Calculations on MnTiN<sub>2</sub> [P2/c] with r²SCAN yield a magnetic moment of 0.0 μB per atom.
With r2SCAN+rVV10, we obtain for BiScSe<sub>3</sub> [P2<sub>1</sub>/m] an average volume per atom of 28 Å³/atom.
Calculations on the (11-20) surface of InCrF6 [R-3] with r²SCAN yield a surface formation energy of 1.0 J m-2.
With r2SCAN+rVV10, we obtain for Cu<sub>3</sub>Pd(P<sub>2</sub>O<sub>7</sub>)<sub>2</sub> [P1] a density of 4.30 g/cc, an energy above the convex hull of competing phases of 21 meV/atom and a cohesion energy of 5.01 eV per atom.
With r2SCAN+rVV10, we obtain for the Rb<sub>2</sub>KI<sub>2</sub> (110) surface [P4/nmm] an E<sub>vac</sub> − E<sub>F</sub> of 1.9 eV.
With r2SCAN+DMFT at 600 K with a fixed double counting, paramagnetic, we obtain for Ti<sub>3</sub>Mn<sub>3</sub>GeSi<sub>2</sub> [P-62m] (double counting: fixed, bands: r2scan, kelvin: 600) a PM-state E<sub>gap</sub> (DMFT) of 0.0 eV, a DMFT mass enhancement 1/Z of 1.28, a DMFT-calculated electronic heat capacity coefficient per f.u. of 8.5 mJ/(mol K²), a largest persistent on-site moment along one axis in the paramagnetic DMFT solution of 0.14 μ_B and a maximum instantaneous local moment along a single axis (DMFT) of 1.85 μ_B.
Calculations on trigonal cesium antimony bromide [P-3m1] with r2SCANh yield a calculated minimum direct energy gap of 2.59 eV and a density of 4.19 g/cc. When Cs3Sb2Br9 (P-3m1) is measured, the optical gap is 2.3 eV (trigonal).
With r²SCAN, we obtain for Fe<sub>3</sub>Rh [Fm-3m] a compression modulus of 205 GPa.